compound  symmetry  theory  result
C₁₅H₁₂N₆OPbS₂  P1̄  r2SCAN+rVV10  mean Bader basin volume (Pb) 23.0 Å³; mean Bader basin volume (C) 9.9 Å³; mean Bader basin volume (O) 15.2 Å³; mean Bader basin volume (N) 15.6 Å³; mean Bader basin volume (H) 5.7 Å³; mean Bader basin volume (S) 32.4 Å³
Rb₂RuF₈  C2/m  DFT-r2SCAN  mean Bader basin volume (Rb) 26.2 Å³; mean Bader basin volume (Ru) 9.3 Å³; mean Bader basin volume (F) 16.8 Å³
Pd₂PtAl₂  Cmc2₁  DFT-r2SCAN  mean Bader basin volume (Pd) 19.2 Å³; mean Bader basin volume (Pt) 23.0 Å³; mean Bader basin volume (Al) 6.0 Å³
Ag₃Au₁₃  Amm2  DFT-r2SCAN  mean Bader basin volume (Ag) 15.3 Å³; mean Bader basin volume (Au) 18.0 Å³
Ca₃Pd₂Sn₇  Cmmm  DFT-r2SCAN  mean Bader basin volume (Ca) 15.5 Å³; mean Bader basin volume (Pd) 24.9 Å³; mean Bader basin volume (Sn) 30.2 Å³
C₁₂H₁₄O₃  P1̄  r2SCAN+rVV10  mean Bader basin volume (C) 8.9 Å³; mean Bader basin volume (H) 6.5 Å³; mean Bader basin volume (O) 17.3 Å³
Bi₂Cu₅B₄O₁₄  P1̄  r2SCAN+U  mean Bader basin volume (Bi) 22.2 Å³; mean Bader basin volume (Cu) 9.9 Å³; mean Bader basin volume (B) 1.6 Å³; mean Bader basin volume (O) 13.8 Å³
CsK₂AcCl₆  P2₁/c  r2SCAN+rVV10  mean Bader basin volume (Cs) 39.1 Å³; mean Bader basin volume (K) 22.0 Å³; mean Bader basin volume (Ac) 24.6 Å³; mean Bader basin volume (Cl) 38.4 Å³
LaY₂Au₆  Immm  DFT-r2SCAN  mean Bader basin volume (La) 21.8 Å³; mean Bader basin volume (Y) 15.0 Å³; mean Bader basin volume (Au) 25.9 Å³
Sc₃Mg₂In  P3̄m1  DFT-r2SCAN  mean Bader basin volume (Sc) 16.0 Å³; mean Bader basin volume (Mg) 19.4 Å³; mean Bader basin volume (In) 44.9 Å³
Cs₂Ce₂ScS₆  C2/m  r2SCAN+rVV10  mean Bader basin volume (Cs) 37.5 Å³; mean Bader basin volume (Ce) 19.2 Å³; mean Bader basin volume (Sc) 10.5 Å³; mean Bader basin volume (S) 33.2 Å³
AgSb  C2/m  DFT-r2SCAN  mean Bader basin volume (Ag) 21.0 Å³; mean Bader basin volume (Sb) 27.8 Å³
Sr₂ZnGa₄Ge₃  P4̄m2  DFT-r2SCAN  mean Bader basin volume (Sr) 19.6 Å³; mean Bader basin volume (Zn) 19.8 Å³; mean Bader basin volume (Ga) 20.2 Å³; mean Bader basin volume (Ge) 24.7 Å³
Al₂(Se₂O₅)(SeO₃)₂  Pc  DFT-r2SCAN  mean Bader basin volume (Al) 3.2 Å³; mean Bader basin volume (Se) 15.5 Å³; mean Bader basin volume (O) 14.2 Å³
MgAgIn₁₄  P4/mmm  DFT-r2SCAN  mean Bader basin volume (Mg) 8.6 Å³; mean Bader basin volume (Ag) 22.6 Å³; mean Bader basin volume (In) 26.4 Å³
MgNi4Sb  F-43m  DFT-r2SCAN  mean Bader basin volume (Mg) 5.3 Å³; mean Bader basin volume (Ni) 13.2 Å³; mean Bader basin volume (Sb) 20.9 Å³
Mg₃TiAu₄  Pmmm  DFT-r2SCAN  mean Bader basin volume (Mg) 5.7 Å³; mean Bader basin volume (Ti) 10.7 Å³; mean Bader basin volume (Au) 27.8 Å³
Ta₃SiS₆  P6₃/mcm  DFT-r2SCAN  mean Bader basin volume (Ta) 13.1 Å³; mean Bader basin volume (Si) 13.8 Å³; mean Bader basin volume (S) 22.3 Å³
Ba3MnNb2O9  P-3m1  r2SCAN+U  mean Bader basin volume (Ba) 21.8 Å³; mean Bader basin volume (Mn) 9.5 Å³; mean Bader basin volume (Nb) 8.9 Å³; mean Bader basin volume (O) 13.1 Å³
CuAuSe₄  P2/c  DFT-r2SCAN  mean Bader basin volume (Cu) 14.2 Å³; mean Bader basin volume (Au) 22.1 Å³; mean Bader basin volume (Se) 24.1 Å³
Y4CoSe3  P2/c  DFT-r2SCAN  mean Bader basin volume (Y) 16.4 Å³; mean Bader basin volume (Co) 30.1 Å³; mean Bader basin volume (Se) 32.6 Å³
HfGeVO6  P42nm  r2SCAN+U  mean Bader basin volume (Hf) 9.8 Å³; mean Bader basin volume (Ge) 6.2 Å³; mean Bader basin volume (V) 7.0 Å³; mean Bader basin volume (O) 12.0 Å³
SrTcMnP₂  I4̄m2  DFT-r2SCAN  mean Bader basin volume (Sr) 18.7 Å³; mean Bader basin volume (Tc) 17.4 Å³; mean Bader basin volume (Mn) 11.6 Å³; mean Bader basin volume (P) 22.7 Å³
Rb₂BeCl₄  P2₁/m  r2SCAN+rVV10  mean Bader basin volume (Rb) 27.4 Å³; mean Bader basin volume (Be) 1.8 Å³; mean Bader basin volume (Cl) 33.5 Å³